Simulation summary

r²SCAN gives Cu2YAs2 (Pnma, orthorhombic) a density ρ of 6.70 g/cm3, an energy above the convex hull of competing phases of 61 meV per atom, a cohesive energy Ec of 4.22 eV atom⁻¹ and an electronic density of states at the Fermi level N(EF) of 0.37 per eV per atom.
r²SCAN gives HfLi2N2 (P-3m1, trigonal) a density ρ of 7.40 g/cm3, an energy above the convex hull of competing phases of -111 meV per atom and a cohesive energy Ec of 5.20 eV atom⁻¹.
r2SCAN+rVV10 predicts that LaLuSe3 (Pnma) (no spin) has a density ρ of 6.76 g/cm3 and a cohesive energy Ec of 5.62 eV atom⁻¹.
r²SCAN predicts that Sr3HfNb2O9 (C2/c) has a density ρ of 6.41 g/cm3, an energy above the convex hull of competing phases of 25 meV per atom, a cohesive energy Ec of 6.60 eV atom⁻¹ and an electronic density of states at the Fermi level N(EF) of 0.15 per eV per atom.
r²SCAN gives SnHfS3 (Pnma, orthorhombic) a density ρ of 5.29 g/cm3, an energy above the convex hull of competing phases of -15 meV per atom and a cohesive energy Ec of 4.99 eV atom⁻¹. In the lab, SnHfS3 (Pnma) shows a density of 5.578 g/cm³ (orthorhombic, calculated from X-ray cell).
r2SCAN+rVV10 gives cubic perovskite CsGeBr3 a density ρ of 4.46 g/cm3, an energy above the convex hull of competing phases of 8 meV per atom and a cohesive energy Ec of 3.09 eV atom⁻¹.
r2SCAN+rVV10 predicts that AuLaO (P4/nmm, tetragonal) has a density ρ of 9.59 g/cm3, an energy above the convex hull of competing phases of 6 meV per atom and a cohesive energy Ec of 6.03 eV atom⁻¹.
r2SCAN+rVV10 gives NiBeI (P4/nmm, tetragonal) a density ρ of 5.10 g/cm3, a cohesive energy Ec of 3.22 eV atom⁻¹ and an electronic density of states at the Fermi level N(EF) of 0.544 per eV per atom.
r²SCAN predicts that Heusler SnZrPd2 has a density ρ of 9.80 g/cm3, an energy above the convex hull of competing phases of 47 meV per atom, a cohesive energy Ec of 5.04 eV atom⁻¹ and an electronic density of states at the Fermi level N(EF) of 0.41 per eV per atom.
r2SCAN+rVV10 gives MnCd2MgTe4 (Pnma, orthorhombic) a density ρ of 5.03 g/cm3, an energy above the convex hull of competing phases of 32 meV per atom and a cohesive energy Ec of 2.87 eV atom⁻¹.
r²SCAN predicts that AuSrBa2 (P63/mmc, hexagonal) has a density ρ of 4.41 g/cm3 and a cohesive energy Ec of 2.71 eV atom⁻¹.
r²SCAN gives YNi3ZnB (P6/mmm) a density ρ of 7.43 g/cm3, an energy above the convex hull of competing phases of -57 meV per atom, a cohesive energy Ec of 4.82 eV atom⁻¹ and an electronic density of states at the Fermi level N(EF) of 0.37 per eV per atom.
r2SCAN+U predicts that Ni6Bi2O11 (P-1, triclinic) has a density ρ of 7.13 g/cm3.
PBEsol gives CdNd (Pm-3m, cubic) a density ρ of 7.87 g/cm3 and an electronic density of states at the Fermi level N(EF) of 1.46 per eV per atom.
r²SCAN predicts that Au2PtLa3As3 (P-6m2, hexagonal) has a density ρ of 9.65 g/cm3, an energy above the convex hull of competing phases of 61 meV per atom, a cohesive energy Ec of 4.91 eV atom⁻¹ and an electronic density of states at the Fermi level N(EF) of 0.11 per eV per atom.
r²SCAN gives VAlLiO3 (C2, monoclinic) a density ρ of 4.30 g/cm3, an energy above the convex hull of competing phases of 102 meV per atom and a cohesive energy Ec of 5.70 eV atom⁻¹.
r²SCAN gives InTcTi2 (Fm-3m, cubic) a density ρ of 7.69 g/cm3, a cohesive energy Ec of 4.82 eV atom⁻¹ and an electronic density of states at the Fermi level N(EF) of 0.42 per eV per atom.
r²SCAN gives AlYGeO5 (Pbam, orthorhombic) a density ρ of 5.27 g/cm3, an energy above the convex hull of competing phases of 16 meV per atom and a cohesive energy Ec of 6.22 eV atom⁻¹.
r²SCAN gives RbYSeO3Cl2 (P-1, triclinic) a density ρ of 3.19 g/cm3, an energy above the convex hull of competing phases of -1 meV per atom and a cohesive energy Ec of 4.54 eV atom⁻¹.
PBE predicts that CdTe (P6422, hexagonal) has a density ρ of 6.18 g/cm3, an energy above the convex hull of competing phases of 107 meV per atom, a cohesive energy Ec of 1.94 eV atom⁻¹ and an electronic density of states at the Fermi level N(EF) of 0.00 per eV per atom. As measured, CdTe (F-43m) has a cohesive energy of 2.06 eV per atom (heats of formation). As measured, CdTe (cubic, F-43m) has a density of 5.87 g/cm³ (300 K).
r²SCAN predicts that MnRuRhP (P4/nmm) has a density ρ of 9.23 g/cm3, a cohesive energy Ec of 4.98 eV atom⁻¹ and an electronic density of states at the Fermi level N(EF) of 0.26 per eV per atom.
r²SCAN predicts that TaGaPb2O6 (Fm-3m, cubic) (no spin) has a density ρ of 10.09 g/cm3 and a cohesive energy Ec of 5.46 eV atom⁻¹.
r2SCAN+rVV10 gives Ge3Sb2O9 (P63/m, hexagonal) a density ρ of 4.88 g/cm3, an energy above the convex hull of competing phases of 54 meV per atom and a cohesive energy Ec of 4.79 eV atom⁻¹.
r2SCAN+D4 gives TaNb2Br7 (I4/mmm) (no spin) a density ρ of 5.32 g/cm3.
r²SCAN gives K2RbBO3 (Pmmn, orthorhombic) a density ρ of 1.94 g/cm3 and a cohesive energy Ec of 4.29 eV atom⁻¹.
r²SCAN predicts that Os2BaO6 (P-31m, trigonal) has a density ρ of 7.42 g/cm3, an energy above the convex hull of competing phases of 32 meV per atom and a cohesive energy Ec of 5.59 eV atom⁻¹.
r²SCAN gives RhFe2Si (P4/nmm, tetragonal) a density ρ of 8.45 g/cm3, a cohesive energy Ec of 5.33 eV atom⁻¹ and an electronic density of states at the Fermi level N(EF) of 0.266 per eV per atom.
r²SCAN predicts that BaCuCrTe3 (Cmcm) has a density ρ of 6.29 g/cm3, a cohesive energy Ec of 3.58 eV atom⁻¹ and an electronic density of states at the Fermi level N(EF) of 0.182 per eV per atom.
r²SCAN predicts that LiAgCr2S4 (Cm) has a density ρ of 4.21 g/cm3, an energy above the convex hull of competing phases of 57 meV per atom and a cohesive energy Ec of 3.87 eV atom⁻¹.
r2SCAN+U+rVV10 gives MnNaO2 (Pmmn, orthorhombic) a density ρ of 4.29 g/cm3 and an energy above the convex hull of competing phases of -70 meV per atom. Experimentally, it has a density of 4.2 g/cm³ (β).
r2SCAN+rVV10 gives KTiBr3 (P63/mmc) a density ρ of 3.72 g/cm3, an energy above the convex hull of competing phases of 9 meV per atom and a cohesive energy Ec of 3.66 eV atom⁻¹.
r2SCAN+rVV10 predicts that YNI (P21/c) has a density ρ of 5.28 g/cm3 and a cohesive energy Ec of 5.08 eV atom⁻¹.